Computed values

| Crystal | Space group | System | Functional | Remark | Result |
|---|---|---|---|---|---|
| Ti(CH<sub>3</sub>)Cl<sub>3</sub>* + H* → Ti(CH<sub>3</sub>)Cl<sub>2</sub>* + HCl* on Si-terminated C54-TiSi<sub>2</sub>(111) | - | - | optB88-vdW//rev-vdW-DF2 | the same calculation in rev-vdW-DF2 missed its lab check | E<sub>act</sub> vs. separately adsorbed reactants 1.58 eV |
| bare Cu(111) | - | ordered monolayer of the phosphonic acid C6H7O3P (R-PO(OH)2 → RPO3H* + ½ H2, R = phenyl), 3.64 molecules per nm², 1 per cell | BEEF-vdW on rev-vdW-DF2 geometries | not checked against measurements | ΔE<sub>rxn</sub> per molecule (vs uncoated surface + gas, negative if favourable) -1.07 eV; φ (uncoated substrate) 4.99 eV |
| gas-phase ion-pair dissociation e⁻ + GeCl<sub>2</sub>Br<sub>2</sub> → GeClBr<sub>2</sub>⁺ + Cl⁻ + e⁻ | - | - | B2GP-PLYP-D3(BJ)//ωB97X-D3(BJ) | not checked against measurements | thermodynamic energy threshold E<sub>thr</sub> at 0 K 8.34 eV |
| BHOC(CF<sub>3</sub>)(CHC(CF<sub>3</sub>)(O))/Rh(111) | - | - | rev-vdW-DF2 | - | shortest B-Rh distance (adsorbate B, surface Rh) 2.10 Å; shortest H-Rh distance (adsorbate H, surface Rh) 1.69 Å; shortest C-Rh distance (adsorbate C, surface Rh) 2.08 Å; shortest O-Rh distance (adsorbate O, surface Rh) 2.19 Å; intramolecular B–H bond length of the adsorbed species 1.44 Å; intramolecular B–O bond length of the adsorbed species 1.39 Å |
| cubic diamond (C) | - | As at a substitutional site, spin magnetic moments of 0 and 1 μB in charge states +1 and 0, respectively | r²SCAN | the carrier changes its orbital on the way; depends on the cell's size; such barriers missed their lab check, and real ones can be far lower | Marcus electron-capture barrier, q = +1 0.00 eV |
| the gas-phase dissociative electron attachment e⁻ + V(OiPr)3 → V(OiPr)2 + OiPr⁻ | - | - | ωB97M-V//ωB97X-D3(BJ) | not checked against measurements | thermodynamic energy threshold E<sub>thr</sub> at 0 K 1.78 eV |
| amorphous Si3N4 with 4.3 NH2 and 4.3 NH per nm² | - | Mo(C6H6)2 adsorbed on a full inhibitor layer of acetic acid (bound by AcOH + NH2* → C2H3O2* + NH3; 4.3 per nm²), less one molecule per cell,, 1.16 nm² cell | transition-state theory on optB88-vdW//r²SCAN+rVV10 | not checked against measurements; a structure isn't fully relaxed; one patch of a glass that a learned potential made; the slab has a lower form; with estimated vibrations | activation energy for molecular desorption from the Arrhenius equation at 250 °C 0.92 eV; log10 of the molecular desorption rate constant in s⁻¹ at 150 °C 5.5; log10 of the molecular desorption rate constant in s⁻¹ at 250 °C 7.6; log10 of the molecular desorption rate constant in s⁻¹ at 350 °C 9.0 |
| two-atom system of uncharged He and Fe in free space | - | lowest state found, a positive value means Fe is the positive end of the dipole | scalar-relativistic r²SCAN | - | dipole at 2 Å internuclear separation -1.63 D; dipole at 2.2 Å internuclear separation -1.28 D; dipole at 2.4 Å internuclear separation -0.97 D; dipole at 2.6 Å internuclear separation -0.71 D; dipole at 2.8 Å internuclear separation -0.52 D; dipole at 3 Å internuclear separation -0.37 D |
| wurtzite-structure GaN containing 4.17 at.% calcium and 4.17 at.% titanium relative to total cations | - | zero pressure, single Ga<sub>44</sub>Ca<sub>2</sub>Ti<sub>2</sub>N<sub>48</sub> SQS realization, uniform (no nucleation or domain walls) switching through the layered hexagonal structure | PBEsol | not checked against measurements | ferroelectric switching barrier 398.3 meV per formula unit; E<sub>reversed</sub> − E<sub>initial</sub> (dopants fixed in place) 2.5 meV per formula unit; spontaneous polarisation along c, taken as half the switched charge 131.0 μC cm⁻² |
| single Y adatom on suspended graphene containing a divacancy with its 4 edge atoms alternately replaced by N and O | - | - | rev-vdW-DF2 on r²SCAN+rVV10 geometries | not checked against measurements; leaving the opening costs more | through-plane migration barrier across the sheet from the landing site 1.87 eV |
| two-atom system of uncharged Be and Kr in free space | - | head-on impact, CM-frame energies, lowest electronic state obtained | scalar-relativistic MP2 | not checked against measurements | r<sub>min</sub> at 1000 eV 0.334 Å; r<sub>min</sub> at 3000 eV 0.1957 Å |
| In-Ga-Zn oxide (amorphous, 2:1:3 metal atomic ratio) | - | H atom (neighbours Zn at 1.67 Å (which has 3 O), In at 1.96 Å (4 O); nearest O at 2.57 and 2.77 Å) at interstitial H (charge -1; as H on metal; nearest metals Zn at 1.7 Å, In at 2.0 Å, Zn at 3.0 Å, In at 3.0 Å and Zn at 3.5 Å) | LAK on r²SCAN geometries | such values missed their lab check, which had only other elements; a learned potential made the glass; usually not the lowest form at this charge | ²H QCC (C_Q) 0.064 MHz; η<sub>Q</sub> 0.22 |
| HfO<sub>2</sub>/nitrided SiO<sub>2</sub>/Si(001) | - | O atom (bonded to 2 Si at 1.61 to 1.70 Å with an angle of 129°; 1.6 Å from the defect's centre; 0.2 Å into the Si from the Si/SiO2 interface at the channel's lower face) at a Si dangling bond (backed by two Si and one O) (charge +1; 0.9 Å into the Si from the Si/SiO2 interface at the channel's lower face) in a stack | HSE06 | one small model of the interface | ground-state IAO charge of O -0.84 e |
| In-Ga-Zn oxide (amorphous, 10:1:1 metal atomic ratio) | - | O atom (bonded to 3 In and 1 Zn; 3.36 Å from the defect) at interstitial H (charge -1; as H on metal; nearest metals In at 1.8 Å, In at 2.0 Å, Ga at 3.2 Å, In at 3.3 Å and Zn at 3.5 Å) | HSE06 on r²SCAN geometries | such values missed their lab check; a learned potential made the glass; usually not the lowest form at this charge | C_Q (e²qQ/h) of ¹⁷O 1.88 MHz |
| ordered Ge<sub>0.25</sub>Si<sub>0.75</sub> | P-4m2 | substitutional Mn on the Ge site, atomically ordered alloy | HSE06 | a charge may not be stable; this method missed its lab check | most positive stable charge 1 e |
| wurtzite BeO | - | substitutional Zn on the Be site, uncharged defects at 1E20/cm3, 300 K, relaxation-time approx. | r²SCAN + T-matrix and Boltzmann transport | this method missed its lab check | frequency at which the cumulative κ<sub>L</sub> reaches 50% of its total 11 THz; phonon mean free path at 50% cumulative thermal conductivity 43 nm |